r2SCAN run on Zr₂TiNi₄Sb₄ (I4̄2m, #121) finished: gap slope with pressure = -1.1 meV/GPa, computed gap slope with log volume = 0.13 eV, computed least direct gap slope with log volume = -1.03 eV, hydrostatic bulk modulus = 119 GPa
r²SCAN+rVV10 run on ZnScInTe₃ (Cmcm, #63) finished: gap slope with pressure = -119 meV/GPa, computed gap slope with log volume = 3.48 eV, computed least direct gap slope with log volume = 2.41 eV, hydrostatic bulk modulus = 29.2 GPa
r²SCAN+U run on BiNiSc2O6 (R3) finished: gap slope with pressure = -1.1 meV/GPa, computed gap slope with log volume = 0.17 eV, computed least direct gap slope with log volume = 0.10 eV, log moment slope with log volume = 0.24, hydrostatic bulk modulus = 158 GPa
r2SCAN run on Rb₃PdF₅ (P4/mbm, #127) finished: gap slope with pressure = 16.8 meV/GPa, computed gap slope with log volume = -0.46 eV, computed least direct gap slope with log volume = -0.51 eV, hydrostatic bulk modulus = 27.5 GPa
r2SCAN run on skutterudite CoAs₃ finished: gap slope with pressure = 25.8 meV/GPa, computed gap slope with log volume = -3.19 eV, computed least direct gap slope with log volume = -3.19 eV, hydrostatic bulk modulus = 124 GPa; vs experiment: bulk modulus 101 GPa (skutterudite)
r2SCAN run on BaEr₂CuO₅ (Pnma, #62) (remark: 4f levels left out; 4f moments left out) finished: gap slope with pressure = 1.3 meV/GPa, computed gap slope with log volume = -0.18 eV, computed least direct gap slope with log volume = -0.12 eV, log moment slope with log volume = 0.05, hydrostatic bulk modulus = 139 GPa
r2SCAN run on vlodavetsite (Ca₂Al(SO₄)₂ClF₂·4H₂O) finished: gap slope with pressure = 95.3 meV/GPa, computed gap slope with log volume = -4.21 eV, computed least direct gap slope with log volume = -3.92 eV, hydrostatic bulk modulus = 44.1 GPa
r²SCAN+rVV10 run on C₁₄H₁₀N₂NiO₄S₄ (P1̄, #2) finished: gap slope with pressure = 29.0 meV/GPa, computed gap slope with log volume = -0.48 eV, computed least direct gap slope with log volume = -0.36 eV, hydrostatic bulk modulus = 16.5 GPa
r²SCAN+rVV10 run on C₁₀H₁₂CuN₈S₂ (P2₁/c, #14) finished: gap slope with pressure = 12.8 meV/GPa, computed gap slope with log volume = -0.19 eV, computed least direct gap slope with log volume = -0.11 eV, hydrostatic bulk modulus = 14.7 GPa
r²SCAN+U run on NiGa2O4 (R3m) finished: gap slope with pressure = 18.8 meV/GPa, computed gap slope with log volume = -3.77 eV, computed least direct gap slope with log volume = -4.08 eV, log moment slope with log volume = 0.06, hydrostatic bulk modulus = 201 GPa
r2SCAN run on MoFe2P12 (Pbcn) finished: gap slope with pressure = 4.3 meV/GPa, computed gap slope with log volume = -0.66 eV, computed least direct gap slope with log volume = -1.10 eV, hydrostatic bulk modulus = 154 GPa
r2SCAN run on CoPSe (P2₁/c, #14) finished: gap slope with pressure = 1.6 meV/GPa, computed gap slope with log volume = -0.23 eV, computed least direct gap slope with log volume = -0.74 eV, hydrostatic bulk modulus = 139 GPa